DFT results

- wurtzite AlN (P63mc), Re on Al's site, in its lowest form at each charge: DD-r2SCAN (remark: not checked against measurements) algebraically smallest eigenvalue of Pij, the elastic dipole tensor, in the +2 charge state with EF at the valence-band edge (positive if the crystal expands) 2.4 eV, intermediate principal component of the defect elastic dipole in charge state +2, Fermi energy at the valence-band maximum, positive for a defect that expands the host 2.4 eV, maximum eigenvalue of the elastic dipole tensor Pij for q = +2 and EF = E_VBM (positive = expansive) 14.4 eV
- 4H-silicon carbide, sulfur substitutional on silicon (S_{Si}), lowest-energy structure taken separately for each charge: r2SCAN meta-GGA (remark: not checked against measurements) algebraically smallest eigenvalue of Pij, the elastic dipole tensor, in the 0 charge state (positive if the crystal expands) -2.3 eV, P2 (q = 0), elastic dipole tensor eigenvalue with P1 ≤ P2 ≤ P3 (positive for expansion) 1.4 eV, largest eigenvalue of the defect force-dipole tensor at charge 0 (positive when the defect expands the lattice) 18.0 eV
- monoclinic hafnium dioxide (P21/c, #14), pair made of fluorine in an interstitial position and hydrogen in an interstitial position (F_{i}–H_{i}), lowest-energy structure taken separately for each charge: r2SCAN meta-GGA (remark: not checked against measurements) algebraically smallest eigenvalue of Pij, the elastic dipole tensor, in the 0 charge state (positive if the crystal expands) 0.8 eV, P2 (q = 0), elastic dipole tensor eigenvalue with P1 ≤ P2 ≤ P3 (positive for expansion) 7.7 eV, largest eigenvalue of the defect force-dipole tensor at charge 0 (positive when the defect expands the lattice) 10.2 eV
- monoclinic zirconium oxide (P21/c, #14), ruthenium substitutional on zirconium (Ru_{Zr}), lowest-energy structure taken separately for each charge: r2SCAN meta-GGA (remark: the supercell may bias an open shell's anisotropy; not checked against measurements) algebraically smallest eigenvalue of Pij, the elastic dipole tensor, in the +1 charge state with EF at the valence-band edge (positive if the crystal expands) -12.9 eV, intermediate principal component of the defect elastic dipole in charge state +1, Fermi energy at the valence-band maximum, positive for a defect that expands the host -2.8 eV, maximum eigenvalue of the elastic dipole tensor Pij for q = +1 and EF = E_VBM (positive = expansive) 3.4 eV
- magnesia (Fm-3m, #225), pair made of a fluorine substitutional on oxygen and a fluorine substitutional on oxygen (F_{O}–F_{O}), lowest-energy structure taken separately for each charge: HSE06 hybrid DFT (remark: the pair may not be bound; not checked against measurements) algebraically smallest eigenvalue of Pij, the elastic dipole tensor, in the +2 charge state with EF at the valence-band edge (positive if the crystal expands) 5.5 eV, intermediate principal component of the defect elastic dipole in charge state +2, Fermi energy at the valence-band maximum, positive for a defect that expands the host 6.0 eV, maximum eigenvalue of the elastic dipole tensor Pij for q = +2 and EF = E_VBM (positive = expansive) 6.4 eV
- beta-silicon nitride, iridium substitutional on silicon (Ir_{Si}), lowest-energy structure taken separately for each charge: DD-r2SCAN (remark: the supercell may bias an open shell's anisotropy; not checked against measurements) algebraically smallest eigenvalue of Pij, the elastic dipole tensor, in the 0 charge state (positive if the crystal expands) 0.2 eV, P2 (q = 0), elastic dipole tensor eigenvalue with P1 ≤ P2 ≤ P3 (positive for expansion) 11.2 eV, largest eigenvalue of the defect force-dipole tensor at charge 0 (positive when the defect expands the lattice) 20.2 eV
- wurtzite gallium(III) nitride, nitrogen-on-gallium antisite defect (N_{Ga}), lowest-energy structure taken separately for each charge: DD-r2SCAN (remark: not checked against measurements) algebraically smallest eigenvalue of Pij, the elastic dipole tensor, in the +1 charge state with EF at the valence-band edge (positive if the crystal expands) -15.2 eV, intermediate principal component of the defect elastic dipole in charge state +1, Fermi energy at the valence-band maximum, positive for a defect that expands the host -15.2 eV, maximum eigenvalue of the elastic dipole tensor Pij for q = +1 and EF = E_VBM (positive = expansive) 0.2 eV
- anatase titania, chromium substitutional on titanium (Cr_{Ti}), lowest-energy structure taken separately for each charge: r2SCAN meta-GGA (remark: the supercell may bias an open shell's anisotropy; not checked against measurements) algebraically smallest eigenvalue of Pij, the elastic dipole tensor, in the 0 charge state (positive if the crystal expands) -5.0 eV, P2 (q = 0), elastic dipole tensor eigenvalue with P1 ≤ P2 ≤ P3 (positive for expansion) -2.9 eV, largest eigenvalue of the defect force-dipole tensor at charge 0 (positive when the defect expands the lattice) 0.7 eV